Simulation summary

Crystal, Symmetry, Case, Method, Calculated band gap [eV]
orthorhombic NbMoPd4, Pmmm, -, r2SCAN, 0.00
tetragonal BiTeS2O, P4/nmm, "(100) surface plane, slab thickness = 11.8 Å", HSE06, 0.00